Task: estimate the a collision-limit estimate on CCSD(T)//PBE0-D3(BJ) result for the gas-phase reaction ZnMe(SiH3) → Zn(SiH3) + Me (remark: not checked against measurements).
Answer: common logarithm of an upper bound on the high-pressure-limit rate constant in s⁻¹ at 200 °C -16.5, common logarithm of an upper bound on the high-pressure-limit rate constant in s⁻¹ at 300 °C -10.5 and common logarithm of an upper bound on the high-pressure-limit rate constant in s⁻¹ at 400 °C -6.3

Task: estimate the ωB97M-V//r2SCAN+rVV10 result for 1,3-dimethylimidazol-2-ylidene adsorbed on Si(100)-(2×1), with one OH and one H on each dimer, and every OH on the same side of the row (coverage 0.85 per nm², reacted: C5H9N2 (with H from the surface, unbound)) (remark: not checked against measurements; other products may be lower).
Answer: energy of reactive adsorption from the gas phase, negative for exothermic adsorption -1.10 eV

Q: What does PBEsol ΔSCF on r2SCAN+rVV10 geometries give for an F atom (bonded to W; one of 2 alike) of intact adsorbed WF6 on bare TiN(100) (coverage 0.86 per nm²) (remark: its lab check passed, but had no case like this)?
A: The binding energy Eb of the fluorine 1s level with respect to the Fermi energy after calibration to one experimental line is 683.78 eV.

Q: What does RPBE//rev-vdW-DF2 give for SiH₂N(CH₃)₂ on Mo(111) (remark: the same calculation in rev-vdW-DF2 missed its lab check)?
A: The energy of formation from CH₄(g), NH₃(g), SiH₄(g) and H₂(g) is -0.09 eV.

Task: estimate the r2SCAN ΔSCF on r2SCAN+rVV10 geometries result for an O atom (in C2H8GaHfO3; bonded to H and Hf; accepting an H bond from O) of the adsorbed product of the step Hf-O-H* + GaMe3 → Hf-O-GaMe2* + CH4 (earlier: HfCl4 binds at O-H and loses Cl as HCl, then H2O replaces the grafted group's Cl with OH, releasing HCl (three times)) on low-cristobalite SiO₂ (101) facet terminated by single silanols at 4.9/nm² (coverage 0.61 × 10¹⁴ cm⁻²) (remark: its lab check passed, but had no case like this; the product may have lower forms).
Answer: BE(O 1s) relative to E_vac of the surface prior to adsorption (single-line experimental calibration) 537.75 eV, O 1s CLS relative to the substrate component -0.22 eV, O 1s initial-state shift vs. the substrate line -0.17 eV and final-state (screening) contribution to the O 1s binding energy shift from the substrate line -0.05 eV

Q: What does RPBE-D3//r2SCAN+rVV10 give for Mg(EtCp)2 adsorbed on hydroxylated α-Al2O3(0001), with 15.3 bridging OH per nm² (coverage 0.73 per nm², intact) (remark: not checked against measurements; partly dissociated, with a bond stretched by over 18%)?
A: The adsorption energy, negative when adsorption is favourable is -1.60 eV.

Q: What does rev-vdW-DF2 give for O* on Si/Ti-terminated Ti₅Si₃(0001) (remark: the program warned about an electronic state; an adsorbed atom has sunk below the surface)?
A: The q_Bader(ads) is -1.41 e, the Δφ on adsorption at 1.44 nm² per adsorbate is 0.02 eV and the largest harmonic frequency of the adsorbed species is 410 cm-1.

Task: estimate the HSE06 on r2SCAN geometries result for an O atom (bonded to 2 In and 2 Zn; 2.84 Å from the defect) at interstitial H (charge -1; as H on metal; nearest metals In at 1.8 Å, In at 2.0 Å, Zn at 3.0 Å, Zn at 3.0 Å and Zn at 3.2 Å) in a-InGaZnO (In:Ga:Zn = 1:1:4) (remark: such values missed their lab check; a learned potential made the glass; usually not the lowest form at this charge; includes a lasting rearrangement of the glass).
Answer: ¹⁷O quadrupole coupling constant (C_Q) 2.24 MHz

Q: What does optB88-vdW on rev-vdW-DF2 geometries give for an ordered monolayer of the carboxylic acid C9H18O2 (R-COOH → RCOO* + H*, R = octyl, H* on a surface anion) on bare monoclinic HfO2(-111) (2.29 molecules per nm², 1 per cell) (remark: this kind of calculation missed its lab check; such changes were mostly too negative)?
A: The work function change upon coating (vacuum level shift, no band bending) is -1.33 eV.

Q: What does HSE give for one N atom replacing one O atom in a-InGaZnO₄ at a reduced density of 5.24 g/cm³ (mean over 3 sites with 1 In + 1 Ga + 1 Zn around the replaced O) (remark: a learned potential made the glass; not checked against measurements, and a related check on crystals missed)?
A: The reaction energy ΔE for V_O (charge 0) + ½N₂ → filled site (charge -1) with EF at the conduction band minimum (negative if favourable) is 0.21 eV.

Q: What does RPBE ΔSCF on r2SCAN+rVV10 geometries give for a C atom (bonded to 3 H and Si; one of 3 alike) of intact adsorbed SiMe3(OMe) on bare NiSi(010), in the setting Pnma, whose b is the shortest axis (coverage 0.89 per nm²) (remark: not checked against measurements; the thin slab distorts; the surface is metastable, as it has a lower form)?
A: The core-level C 1s binding-energy shift (relative to C bonded to 3 H and Si in gaseous SiMe3(OMe), after adding the adsorbate-free surface's work function) is -0.61 eV.

Task: estimate the HSE result for Cr interstitial migration in zinc-blende carborundum (path: the lowest for long-range travel, charge +1) (remark: not checked against measurements).
Answer: lowest principal value of the elastic dipole difference, saddle point minus orientation-averaged ground state (positive = expansive) -7.0 eV, intermediate principal value of the saddle-point elastic dipole tensor relative to the orientation-averaged ground state (positive = expansive) 11.6 eV and ΔP_max, largest principal elastic dipole of the transition state after subtracting the orientation-averaged ground-state dipole (positive for dilatation of the crystal) 11.6 eV